{"formula": "homolytic cleavage of the Ga–S bond in gaseous GaS", "xc": "ωB97M-V//ωB97X-D3(BJ)", "remark": "not checked against measurements", "bond dissociation energy at 0 K [eV]": 3.51}